HSE06+rVV10 on r²SCAN+rVV10 geometries predicts that 1T-PtSe$_{2}$ monolayer, free-standing, with adjacent upper-face and lower-face Se vacancies at minimum separation and one Mg atom (remark: the same calculation in r2SCAN+rVV10 missed its lab check) has an E$_{ads}$ at the most favorable site, referenced to the isolated atom, positive for binding of 3.15 eV, an energy at the top of the pass-through barrier, relative to the atom far from the sheet of -2.08 eV, an energy relative to an adatom on the pristine sheet at its deepest site of -2.34 eV and an E$_{TS}$ for penetration vs. adatom on the pristine sheet of -1.27 eV.

rev-vdW-DF2 on r²SCAN+rVV10 geometries gives one Bi atom on free-standing monolayer 1T-HfSe2 with one Se vacancy in the upper face (remark: the same calculation in r2SCAN+rVV10 missed its lab check; may not be converged) an E$_{ads}$ at the most favorable site, referenced to the isolated atom, positive for binding of 2.96 eV, an energy at the top of the pass-through barrier, relative to the atom far from the sheet of 0.87 eV, an energy relative to an adatom on the pristine sheet at its deepest site of -2.41 eV and an E$_{TS}$ for penetration vs. adatom on the pristine sheet of 1.41 eV.

HSE06+rVV10 on r²SCAN+rVV10 geometries gives 1T-PtSe$_{2}$ monolayer, free-standing, with adjacent upper-face and lower-face Se vacancies at minimum separation and one Rh atom (remark: the same calculation in r2SCAN+rVV10 missed its lab check; a lower state that displaces an atom of the sheet isn't counted) an E$_{ads}$ at the most favorable site, referenced to the isolated atom, positive for binding of 4.73 eV and an energy relative to an adatom on the pristine sheet at its deepest site of -2.25 eV.

HSE06+rVV10 on r²SCAN+rVV10 geometries predicts that free-standing h-BN monolayer with one six-membered ring removed, plus one V adatom (remark: the same calculation in r2SCAN+rVV10 missed its lab check) has an E$_{ads}$ at the most favorable site, referenced to the isolated atom, positive for binding of 5.48 eV and an energy relative to an adatom on the pristine sheet at its deepest site of -4.93 eV.

RPBE on r²SCAN+rVV10 geometries predicts that single Au adatom on a free-standing pristine 1H-WS$_{2}$ monolayer (remark: the same calculation in r2SCAN+rVV10 missed its lab check) has an E$_{ads}$ at the most favorable site, referenced to the isolated atom, positive for binding of 0.25 eV and an energy at the top of the pass-through barrier, relative to the atom far from the sheet of 7.73 eV.

DFT (r2SCAN) predicts that off-center N_Ni paired with off-center O_Ni in cubic NiAl in Pm$\bar{3}$m, cubic (CsCl type structure, 108-site supercell, 2.65 Å apart, on lattice sites 4.05 Å apart, sharing 2 host neighbours, N beside 4 Al and 1 Ni, O beside 4 Al and 1 Ni) (remark: not checked against measurements; may include binding to the vacancies beside the guests; the interaction reaches far, so further shells and periodic images may matter) has a binding energy of the complex (positive if association is favoured) of 0.527 eV.

RPBE on r²SCAN+rVV10 geometries gives one Cr atom on suspended single-layer 1H-MoTe$_{2}$ with two vertically aligned Te vacancies, one per face (remark: the same calculation in r2SCAN+rVV10 missed its lab check) an E$_{ads}$ at the most favorable site, referenced to the isolated atom, positive for binding of 1.98 eV, an energy at the top of the pass-through barrier, relative to the atom far from the sheet of -1.24 eV, an energy relative to an adatom on the pristine sheet at its deepest site of -1.32 eV and an E$_{TS}$ for penetration vs. adatom on the pristine sheet of -0.59 eV.

r²SCAN+rVV10 on rev-vdW-DF2 geometries predicts that one Y atom on free-standing monolayer 1H-TaS2 with O in place of one S of the upper face (remark: this method missed its lab check; noisy, as this method makes the sheet falsely magnetic) has an E$_{ads}$ at the most favorable site, referenced to the isolated atom, positive for binding of 7.33 eV, an energy at the top of the pass-through barrier, relative to the atom far from the sheet of -2.86 eV, an energy relative to an adatom on the pristine sheet at its deepest site of -0.81 eV and an E$_{TS}$ for penetration vs. adatom on the pristine sheet of 3.66 eV.

rev-vdW-DF2 on r²SCAN+rVV10 geometries predicts that an isolated C atom on unsupported monolayer WS$_{2}$ (1H phase) with one upper-surface S vacancy (remark: barely checked against measurements) has an adsorption energy E$_{ads}$ at the most favourable site (referenced to the free atom, positive means bound) of 7.14 eV.

RPBE on r²SCAN+rVV10 geometries predicts that single Sb adatom on a free-standing pristine 1H-WSe$_{2}$ monolayer (remark: the same calculation in r2SCAN+rVV10 missed its lab check) has an E$_{ads}$ at the most favorable site, referenced to the isolated atom, positive for binding of -0.08 eV and an energy at the top of the pass-through barrier, relative to the atom far from the sheet of 5.82 eV.

PBEsol on rescaled r²SCAN geometries gives interstitial N paired with interstitial O in cubic Cu in Fm$\bar{3}$m, cubic (108-site supercell, 3.71 Å apart, sharing 1 host neighbour, N beside 6 Cu, O beside 6 Cu) (remark: not checked against measurements) a binding energy of the complex (positive if association is favoured) of 0.059 eV.

HSE06+rVV10 on r²SCAN+rVV10 geometries predicts that one W atom on free-standing pristine monolayer 1H-MoS$_{2}$, at 6% biaxial tension (remark: the same calculation in r2SCAN+rVV10 missed its lab check) has an E$_{ads}$ at the most favorable site, referenced to the isolated atom, positive for binding of 5.98 eV and an energy at the top of the pass-through barrier, relative to the atom far from the sheet of -3.46 eV.

rev-vdW-DF2 on r²SCAN+rVV10 geometries predicts that one Mo atom on free-standing monolayer 1H-MoS2 with O in place of one S of the upper face (remark: the same calculation in r2SCAN+rVV10 missed its lab check) has an E$_{ads}$ at the most favorable site, referenced to the isolated atom, positive for binding of 3.28 eV, an energy at the top of the pass-through barrier, relative to the atom far from the sheet of 0.07 eV, an energy relative to an adatom on the pristine sheet at its deepest site of -1.57 eV and an E$_{TS}$ for penetration vs. adatom on the pristine sheet of 1.77 eV.

r²SCAN+rVV10 predicts that single Ca adatom on a free-standing pristine 1H-MoTe$_{2}$ monolayer (remark: this method missed its lab check) has an E$_{ads}$ at the most favorable site, referenced to the isolated atom, positive for binding of 1.39 eV, an energy at the top of the pass-through barrier, relative to the atom far from the sheet of 0.51 eV, an energy at the most stable site relative to bulk Ca of 0.84 eV and a transition-state energy of through-layer migration, bulk calcium as reference of 2.74 eV.

r²SCAN+rVV10 predicts that one Sc atom on free-standing graphene with a single C vacancy (remark: this method missed its lab check) has an E$_{ads}$ at the most favorable site, referenced to the isolated atom, positive for binding of 6.51 eV, an energy at the top of the pass-through barrier, relative to the atom far from the sheet of -2.20 eV, an energy at the most stable site relative to bulk Sc of -2.31 eV, a transition-state energy of through-layer migration, bulk scandium as reference of 2.00 eV, an energy relative to an adatom on the pristine sheet at its deepest site of -4.95 eV and an E$_{TS}$ for penetration vs. adatom on the pristine sheet of -0.64 eV.

HSE06+rVV10 on r²SCAN+rVV10 geometries gives one manganese atom on free-standing monolayer 1H-MoSe$_{2}$ with a vacancy of one molybdenum and three of its selenium neighbours (cut from the upper face) (remark: the same calculation in r2SCAN+rVV10 missed its lab check) an E$_{ads}$ at the most favorable site, referenced to the isolated atom, positive for binding of 3.78 eV and an energy relative to an adatom on the pristine sheet at its deepest site of -3.10 eV.

RPBE on r²SCAN+rVV10 geometries predicts that one Ru atom on free-standing graphene with a single C vacancy (remark: the same calculation in r2SCAN+rVV10 missed its lab check) has an E$_{ads}$ at the most favorable site, referenced to the isolated atom, positive for binding of 8.03 eV, an energy at the top of the pass-through barrier, relative to the atom far from the sheet of -3.85 eV, an energy relative to an adatom on the pristine sheet at its deepest site of -7.11 eV and an E$_{TS}$ for penetration vs. adatom on the pristine sheet of -2.93 eV.

HSE06+rVV10 on r²SCAN+rVV10 geometries predicts that one Mo atom on free-standing monolayer 1H-MoTe2 with O in place of one Te of the upper face (remark: the same calculation in r2SCAN+rVV10 missed its lab check) has an E$_{ads}$ at the most favorable site, referenced to the isolated atom, positive for binding of 4.50 eV, an energy at the top of the pass-through barrier, relative to the atom far from the sheet of -0.44 eV, an energy relative to an adatom on the pristine sheet at its deepest site of -3.33 eV and an E$_{TS}$ for penetration vs. adatom on the pristine sheet of 0.73 eV.

RPBE on r²SCAN+rVV10 geometries predicts that one Li atom on free-standing pristine monolayer 1H-WSe$_{2}$, at 4% biaxial tension (remark: the same calculation in r2SCAN+rVV10 missed its lab check) has an E$_{ads}$ at the most favorable site, referenced to the isolated atom, positive for binding of 1.28 eV and an energy at the top of the pass-through barrier, relative to the atom far from the sheet of 1.18 eV.

r²SCAN+rVV10 gives Ta adatom on a free-standing GaSe monolayer containing a single top-layer Se vacancy (remark: this method missed its lab check; the atom pulls one of the sheet's from its place) an E$_{ads}$ at the most favorable site, referenced to the isolated atom, positive for binding of 6.79 eV, an energy at the top of the pass-through barrier, relative to the atom far from the sheet of -4.48 eV, an energy at the most stable site relative to bulk Ta of 1.52 eV, a transition-state energy of through-layer migration, bulk tantalum as reference of 3.82 eV, an energy relative to an adatom on the pristine sheet at its deepest site of -5.41 eV and an E$_{TS}$ for penetration vs. adatom on the pristine sheet of -3.10 eV.

rev-vdW-DF2 on r²SCAN+rVV10 geometries gives one Ag adatom on free-standing monolayer 1H-MoS$_{2}$ with two S vacancies, one per face at the closest possible separation, under 6% biaxial tensile strain (remark: the same calculation in r2SCAN+rVV10 missed its lab check) an E$_{ads}$ at the most favorable site, referenced to the isolated atom, positive for binding of 2.78 eV, an energy at the top of the pass-through barrier, relative to the atom far from the sheet of -1.47 eV, an energy relative to an adatom on the pristine sheet at its deepest site of -1.78 eV and an E$_{TS}$ for penetration vs. adatom on the pristine sheet of -0.48 eV.

RPBE on r²SCAN+rVV10 geometries predicts that one Cu atom on substrate-free graphene with a hexagonal six-atom vacancy whose 6 undercoordinated edge atoms are exchanged for N (remark: the same calculation in r2SCAN+rVV10 missed its lab check) has an E$_{ads}$ at the most favorable site, referenced to the isolated atom, positive for binding of 2.78 eV and an energy relative to an adatom on the pristine sheet at its deepest site of -2.89 eV.

RPBE on r²SCAN+rVV10 geometries gives single Cs adatom on a free-standing pristine 1H-MoS$_{2}$ monolayer (remark: the same calculation in r2SCAN+rVV10 missed its lab check) an E$_{ads}$ at the most favorable site, referenced to the isolated atom, positive for binding of 1.38 eV and an energy at the top of the pass-through barrier, relative to the atom far from the sheet of 12.74 eV.

HSE06+rVV10 on r²SCAN+rVV10 geometries predicts that 1T-ZrS$_{2}$ monolayer, free-standing, with adjacent upper-face and lower-face S vacancies at minimum separation and one Sn atom (remark: the same calculation in r2SCAN+rVV10 missed its lab check; the empty opening is metastable) has an E$_{ads}$ at the most favorable site, referenced to the isolated atom, positive for binding of 2.93 eV and an energy relative to an adatom on the pristine sheet at its deepest site of -0.60 eV.

DFT (r2SCAN) gives a pair of H atoms occupying interstitial sites in hexagonal Ru in P6$_{3}$/mmc, hexagonal (96-site supercell, 2.25 Å apart, sharing 3 host neighbours, each H beside 6 Ru) (remark: not checked against measurements) a binding energy of the complex (positive if association is favoured) of -0.033 eV.

RPBE on rescaled r²SCAN geometries gives the Ti_Al-F_i pair in tetragonal CuAl$_{2}$ in I4/mcm, tetragonal (θ phase structure, 96-site supercell, 3.93 Å apart, sharing 1 host neighbour, F beside 2 Al) (remark: not checked against measurements; the interaction reaches far, so further shells and periodic images may matter) a binding energy of the complex (positive if association is favoured) of 0.155 eV.

RPBE on r²SCAN+rVV10 geometries gives one Al atom on free-standing 1L 1H-MoS$_{2}$ with a 21.8°-misoriented 5-7 tilt boundary with Mo-Mo bonds (remark: the same calculation in r2SCAN+rVV10 missed its lab check) an E$_{ads}$ at the most favorable site, referenced to the isolated atom, positive for binding of 3.04 eV and an energy relative to an adatom on the pristine sheet at its deepest site of -2.04 eV.

rev-vdW-DF2 on r²SCAN+rVV10 geometries gives one Na atom on free-standing monolayer graphene with three missing atoms forming a trivacancy (remark: the same calculation in r2SCAN+rVV10 missed its lab check) an E$_{ads}$ at the most favorable site, referenced to the isolated atom, positive for binding of 2.39 eV, an energy at the top of the pass-through barrier, relative to the atom far from the sheet of -0.26 eV, an energy relative to an adatom on the pristine sheet at its deepest site of -1.68 eV and an E$_{TS}$ for penetration vs. adatom on the pristine sheet of 0.45 eV.

HSE06+rVV10 on r²SCAN+rVV10 geometries gives one Fe atom on a free-standing trigonal-prismatic (1H) WSe$_{2}$ monolayer missing two adjacent Se atoms from its upper face (remark: the same calculation in r2SCAN+rVV10 missed its lab check) an E$_{ads}$ at the most favorable site, referenced to the isolated atom, positive for binding of 3.25 eV, an energy at the top of the pass-through barrier, relative to the atom far from the sheet of 0.09 eV, an energy relative to an adatom on the pristine sheet at its deepest site of -2.90 eV and an E$_{TS}$ for penetration vs. adatom on the pristine sheet of 0.43 eV.

rev-vdW-DF2 on r²SCAN+rVV10 geometries predicts that one vanadium atom on an unsupported 1H-phase MoSe$_{2}$ monolayer with one selenium vacancy on the upper side (remark: the same calculation in r2SCAN+rVV10 missed its lab check) has an E$_{ads}$ at the most favorable site, referenced to the isolated atom, positive for binding of 4.33 eV, an energy at the top of the pass-through barrier, relative to the atom far from the sheet of -2.08 eV, an energy relative to an adatom on the pristine sheet at its deepest site of -2.17 eV and an E$_{TS}$ for penetration vs. adatom on the pristine sheet of 0.08 eV.

RPBE on r²SCAN+rVV10 geometries gives one Pd atom on free-standing graphene with a single C vacancy under 4% biaxial tensile strain (remark: the same calculation in r2SCAN+rVV10 missed its lab check) an E$_{ads}$ at the most favorable site, referenced to the isolated atom, positive for binding of 5.41 eV and an energy relative to an adatom on the pristine sheet at its deepest site of -4.52 eV.

DFT (r2SCAN) predicts that the Cu_Al-N_i pair in cubic Al in Fm$\bar{3}$m, cubic (108-site supercell, 4.36 Å apart, sharing 1 host neighbour, N beside 4 Al) (remark: not checked against measurements; may not be converged with the k-mesh) has a binding energy of the complex (positive if association is favoured) of 0.000 eV.